HSE06 + Boltzmann transport with a constant mean free path gives CaGe2Ni2 (space group #139) (after r2SCAN structural relaxation) (remark: the same calculation in r2SCAN missed its lab check) an apparent carrier density from the size of the mean Hall coefficient at 295 K of 13.6 ×10²² cm⁻³ and a Hall mobility at 295 K per nm of mean free path of 0.473 cm²/(V s).
r²SCAN+SOC + Boltzmann transport with a constant mean free path gives simple cubic antimony (after r2SCAN structural relaxation) (remark: the same calculation in r2SCAN missed its lab check; without dispersion, so weakly bound layers or chains may lie too far apart; the lattice has imaginary phonons at 295 K in one or more functionals) an apparent carrier density from the size of the mean Hall coefficient at 295 K of 40.9 ×10²² cm⁻³ and a Hall mobility at 295 K per nm of mean free path of 0.205 cm²/(V s).
LAK + Boltzmann transport with a constant mean free path predicts that LaRhZn (space group #62) (r²SCAN geometry, b < a < c setting) (remark: the same calculation in r2SCAN missed its lab check; so anisotropic that a polycrystal's value can lie far from the mean) has an apparent carrier density from the size of the mean Hall coefficient at 295 K of 1.38 ×10²² cm⁻³ and a Hall mobility at 295 K per nm of mean free path of 1.89 cm²/(V s).
HSE06 + Boltzmann transport with a constant mean free path gives MnP-type zirconium monotelluride (r2SCAN-optimized geometry with lattice parameters b < c < a) (remark: the same calculation in r2SCAN missed its lab check) an apparent carrier density from the size of the mean Hall coefficient at 295 K of 0.476 ×10²² cm⁻³ and a Hall mobility at 295 K per nm of mean free path of 2.86 cm²/(V s).
HSE06 + Boltzmann transport with a constant mean free path gives CuScSi (space group #62) (r²SCAN geometry, b < a < c setting) (remark: the same calculation in r2SCAN missed its lab check) an apparent carrier density from the size of the mean Hall coefficient at 295 K of 0.704 ×10²² cm⁻³ and a Hall mobility at 295 K per nm of mean free path of 1.96 cm²/(V s).
HSE06 + Boltzmann transport with a constant mean free path gives Ir5Sn7 (space group #107) (after r2SCAN structural relaxation) (remark: the same calculation in r2SCAN missed its lab check) an apparent carrier density from the size of the mean Hall coefficient at 295 K of 0.498 ×10²² cm⁻³ and a Hall mobility at 295 K per nm of mean free path of 3.78 cm²/(V s).
r²SCAN+SOC + Boltzmann transport with a constant mean free path predicts that Nb2Be17 (space group R-3m) (r2SCAN structure) (remark: the same calculation in r2SCAN missed its lab check) has an apparent carrier density from the size of the mean Hall coefficient at 295 K of 2.09 ×10²² cm⁻³ and a Hall mobility at 295 K per nm of mean free path of 1.96 cm²/(V s).
HSE06 + Boltzmann transport with a constant mean free path predicts that Ge5La2Ru3 (space group #72) (r²SCAN geometry, c < a < b setting) (remark: the same calculation in r2SCAN missed its lab check; so anisotropic that a polycrystal's value can lie far from the mean) has an apparent carrier density from the size of the mean Hall coefficient at 295 K of 0.671 ×10²² cm⁻³ and a Hall mobility at 295 K per nm of mean free path of 1.04 cm²/(V s).
r²SCAN + Boltzmann transport with a constant mean free path predicts that Pd3Te2 (space group #63) (at the r2SCAN equilibrium geometry, lattice constants ordered a < c < b) (remark: this method missed its lab check; so anisotropic that a polycrystal's value can lie far from the mean) has an apparent carrier density from the size of the mean Hall coefficient at 295 K of 3.68 ×10²² cm⁻³ and a Hall mobility at 295 K per nm of mean free path of 1.31 cm²/(V s).
PBEsol + Boltzmann transport with a constant mean free path gives PtSb2Zr6 (space group #189) (after r2SCAN structural relaxation) (remark: the same calculation in r2SCAN missed its lab check; so anisotropic that a polycrystal's value can lie far from the mean) an apparent carrier density from the size of the mean Hall coefficient at 295 K of 0.985 ×10²² cm⁻³ and a Hall mobility at 295 K per nm of mean free path of 3.63 cm²/(V s).
r²SCAN + Boltzmann transport with a constant mean free path predicts that Au3K2 (space group #71) (relaxed using the r2SCAN functional, a the shortest axis and c the longest) (remark: this method missed its lab check; so anisotropic that a polycrystal's value can lie far from the mean) has an apparent carrier density from the size of the mean Hall coefficient at 295 K of 1.68 ×10²² cm⁻³ and a Hall mobility at 295 K per nm of mean free path of 1.37 cm²/(V s).
LAK + Boltzmann transport with a constant mean free path gives fluorite-type scandium dihydride (after r2SCAN structural relaxation) (remark: the same calculation in r2SCAN missed its lab check) an apparent carrier density from the size of the mean Hall coefficient at 295 K of 44.4 ×10²² cm⁻³ and a Hall mobility at 295 K per nm of mean free path of 0.111 cm²/(V s).